{"formula": "adsorbed CH3C(CH2)NC(CH3)NC(CH2)CH3 on the Ni-terminated (100) surface of δ-Ni2Si (axis convention b < a < c)", "xc": "rev-vdW-DF2", "remark": "this method missed its lab check", "formation energy (against CH4(g), NH3(g) and H2(g)) [eV]": 6.26}
{"formula": "wurtzite cadmium sulfide", "sg": "P6_3mc, hexagonal", "case": "B replacing Cd", "xc": "r2SCAN+rVV10 with HSE06 band edges + a hydrogenic model with r2SCAN's band mass", "remark": "this method missed its lab check", "transition level above valence band (+1/0) [eV]": 2.20, "transition level below conduction band (+1/0) [eV]": 0.03}